{"formula": "gas-phase dissociative electron attachment e⁻ + ZnCpMe → ZnCp + CH3⁻", "xc": "B2GP-PLYP-D3(BJ)//ωB97X-D3(BJ)", "remark": "not checked against measurements", "E_th (thermochemical, 0 K) [eV]": 3.02}
{"formula": "gas-phase dissociative ionization e⁻ + Si(OMe)3(O2CH) → Si(OMe)3⁺ + O2CH + 2 e⁻", "xc": "ωB97M-V//ωB97X-D3(BJ)", "remark": "not checked against measurements", "E_th (thermochemical, 0 K) [eV]": 11.57}
{"formula": "electron-impact ion-pair formation from gas-phase TaFCl3 giving TaFCl2⁺ and Cl⁻", "xc": "PBE0-D3(BJ)//ωB97X-D3(BJ)", "remark": "not checked against measurements", "E_th (thermochemical, 0 K) [eV]": 8.51}
{"formula": "gas-phase dissociative ionization e⁻ + BMeI2 → BMeI + I⁺ + 2 e⁻", "xc": "ωB97M-V//ωB97X-D3(BJ)", "remark": "not checked against measurements", "E_th (thermochemical, 0 K) [eV]": 13.82}
{"formula": "gas-phase dissociative ionization e⁻ + HfCpMe2 → HfMe2 + Cp⁺ + 2 e⁻", "xc": "PBE0-D3(BJ)//ωB97X-D3(BJ)", "remark": "not checked against measurements; the spin-orbit correction may lower a closed shell slightly too much", "E_th (thermochemical, 0 K) [eV]": 12.67}
{"formula": "gas-phase dissociative ionization e⁻ + WMe → W⁺ + CH3 + 2 e⁻", "xc": "r²SCAN-D4//ωB97X-D3(BJ)", "remark": "not checked against measurements", "E_th (thermochemical, 0 K) [eV]": 10.46}
{"formula": "gas-phase ion-pair formation e⁻ + Hf(MeCp)2 → Hf(MeCp)⁺ + MeCp⁻ + e⁻", "xc": "PBE0-D3(BJ)//ωB97X-D3(BJ)", "remark": "not checked against measurements; a ground state's spin is unsure", "E_th (thermochemical, 0 K) [eV]": 8.81}
{"formula": "the gas-phase ion-pair formation e⁻ + RhOBr2 → RhOBr⁺ + Br⁻ + e⁻", "xc": "B2GP-PLYP-D3(BJ)//ωB97X-D3(BJ)", "remark": "not checked against measurements; a ground state's spin is unsure", "E_th (thermochemical, 0 K) [eV]": 9.15}
{"formula": "F⁺ fragment ion production via e⁻ + InH2F → InH2 + F⁺ + 2e⁻ in the gas phase", "xc": "ωB97M-V//ωB97X-D3(BJ)", "remark": "not checked against measurements", "E_th (thermochemical, 0 K) [eV]": 22.52}
{"formula": "dissociative electron capture by gaseous HfOF to give HfF⁻ and atomic oxygen", "xc": "B2GP-PLYP-D3(BJ)//ωB97X-D3(BJ)", "remark": "not checked against measurements", "E_th (thermochemical, 0 K) [eV]": 7.35}
{"formula": "electron ionization of gaseous Ta(SiH3)F4 with neutral loss of TaF4 to leave SiH3⁺ and 2 free electrons", "xc": "r²SCAN-D4//ωB97X-D3(BJ)", "remark": "not checked against measurements", "E_th (thermochemical, 0 K) [eV]": 10.56}
{"formula": "dissociative electron ionisation of an isolated MoS2 molecule into MoS⁺, atomic sulfur and 2 outgoing electrons", "xc": "r²SCAN-D4//ωB97X-D3(BJ)", "remark": "not checked against measurements", "E_th (thermochemical, 0 K) [eV]": 12.22}
{"formula": "Br⁺ fragment ion production via e⁻ + RhCl2Br → RhCl2 + Br⁺ + 2e⁻ in the gas phase", "xc": "r²SCAN-D4//ωB97X-D3(BJ)", "remark": "not checked against measurements; a ground state's spin is unsure", "E_th (thermochemical, 0 K) [eV]": 13.71}
{"formula": "gas-phase ion-pair formation e⁻ + SbH2(iPr) → SbH(iPr)⁺ (rearranged) + H⁻ + e⁻", "xc": "CCSD(T)//ωB97X-D3(BJ)", "remark": "not checked against measurements", "E_th (thermochemical, 0 K) [eV]": 9.70}
{"formula": "gas-phase dissociative ionization e⁻ + NMe2Pr → (CH3)2NCH2CH2 + CH3⁺ + 2 e⁻", "case": "parent molecule: N,N-dimethylpropylamine", "xc": "ωB97M-V//ωB97X-D3(BJ)", "E_th (thermochemical, 0 K) [eV]": 13.52}
{"formula": "gas-phase dissociative ionization e⁻ + NMe2 → MeN=CH2⁺ + H + 2 e⁻", "case": "parent molecule: dimethylaminyl radical", "xc": "ωB97M-V//ωB97X-D3(BJ)", "remark": "not checked against measurements", "E_th (thermochemical, 0 K) [eV]": 10.44}
{"formula": "the gas-phase dissociative ionization e⁻ + Ru(EtCp)Et(CO) → Ru(EtCp)Et⁺ + CO + 2 e⁻", "xc": "B2GP-PLYP-D3(BJ)//ωB97X-D3(BJ)", "remark": "not checked against measurements", "E_th (thermochemical, 0 K) [eV]": 8.87}
{"formula": "the gas-phase dissociative ionization e⁻ + GaCl2(OH) → GaCl(OH)⁺ + Cl + 2 e⁻", "xc": "ωB97M-V//ωB97X-D3(BJ)", "remark": "not checked against measurements", "E_th (thermochemical, 0 K) [eV]": 12.14}
{"formula": "the gas-phase dissociative electron attachment e⁻ + YEtCl2 → YCl2 + C2H5⁻", "xc": "ωB97M-V//ωB97X-D3(BJ)", "remark": "not checked against measurements", "E_th (thermochemical, 0 K) [eV]": 3.10}
{"formula": "electron-impact ion-pair formation from gas-phase SiH2F giving SiHF⁺ and H⁻", "xc": "r²SCAN-D4//ωB97X-D3(BJ)", "remark": "not checked against measurements", "E_th (thermochemical, 0 K) [eV]": 11.26}
{"formula": "gas-phase ion-pair formation e⁻ + MgH(NEtMe) → MgH⁻ + NEtMe⁺ (rearranged) + e⁻", "xc": "PBE0-D3(BJ)//ωB97X-D3(BJ)", "remark": "not checked against measurements", "E_th (thermochemical, 0 K) [eV]": 7.26}
{"formula": "gas-phase dissociative ionization e⁻ + CoMe(CO)3 → CoMe(CO)2⁺ + CO + 2 e⁻", "xc": "B2GP-PLYP-D3(BJ)//ωB97X-D3(BJ)", "remark": "not checked against measurements; the double hybrid and the other functionals disagree; a ground state's spin is unsure; spin-contaminated", "E_th (thermochemical, 0 K) [eV]": 9.96}
{"formula": "loss of O⁻ from NO3 on gas-phase electron attachment to leave neutral NO2", "case": "parent molecule: the neutral radical of the nitrato ligand", "xc": "PBE0-D3(BJ)//ωB97X-D3(BJ)", "remark": "not checked against measurements", "E_th (thermochemical, 0 K) [eV]": 0.85}
{"formula": "Br⁺ fragment ion production via e⁻ + NbO2Br → NbO2 + Br⁺ + 2e⁻ in the gas phase", "xc": "B2GP-PLYP-D3(BJ)//ωB97X-D3(BJ)", "remark": "not checked against measurements", "E_th (thermochemical, 0 K) [eV]": 15.77}
{"formula": "dissociative electron capture by gaseous TiClI to give TiCl⁻ and atomic iodine", "xc": "r²SCAN-D4//ωB97X-D3(BJ)", "remark": "not checked against measurements", "E_th (thermochemical, 0 K) [eV]": 2.68}
{"formula": "the gas-phase ion-pair formation e⁻ + BMe(OH)2 → B(OH)2⁺ + CH3⁻ + e⁻", "xc": "r²SCAN-D4//ωB97X-D3(BJ)", "remark": "not checked against measurements", "E_th (thermochemical, 0 K) [eV]": 11.19}
{"formula": "gas-phase dissociative ionization e⁻ + i-C3F7CN → CF3CF(CF2)CN + F⁺ + 2 e⁻", "case": "parent molecule: heptafluoroisobutyronitrile", "xc": "r²SCAN-D4//ωB97X-D3(BJ)", "E_th (thermochemical, 0 K) [eV]": 22.66}
{"formula": "Cl⁺ fragment ion production via e⁻ + GeF3Cl → GeF3 + Cl⁺ + 2e⁻ in the gas phase", "xc": "ωB97M-V//ωB97X-D3(BJ)", "remark": "not checked against measurements", "E_th (thermochemical, 0 K) [eV]": 16.94}
{"formula": "gas-phase dissociative ionization e⁻ + GeMe2(NMe2) → GeMe2⁺ + NMe2 + 2 e⁻", "xc": "PBE0-D3(BJ)//ωB97X-D3(BJ)", "remark": "not checked against measurements", "E_th (thermochemical, 0 K) [eV]": 9.76}
{"formula": "the gas-phase ion-pair formation e⁻ + Rh(OH)3 → Rh(OH)2⁺ + OH⁻ + e⁻", "xc": "PBE0-D3(BJ)//ωB97X-D3(BJ)", "remark": "not checked against measurements; a ground state's spin is unsure", "E_th (thermochemical, 0 K) [eV]": 10.22}
{"formula": "gas-phase dissociative ionization e⁻ + InMe(SiMe3) → InMe + SiMe3⁺ + 2 e⁻", "xc": "CCSD(T)//ωB97X-D3(BJ)", "remark": "not checked against measurements", "E_th (thermochemical, 0 K) [eV]": 7.29}
{"formula": "gas-phase ion-pair formation e⁻ + Hdmamp → CH2NMe2⁺ + (CH3)2COH⁻ + e⁻", "case": "parent molecule: 1-dimethylamino-2-methyl-2-propanol", "xc": "r²SCAN-D4//ωB97X-D3(BJ)", "remark": "not checked against measurements", "E_th (thermochemical, 0 K) [eV]": 8.68}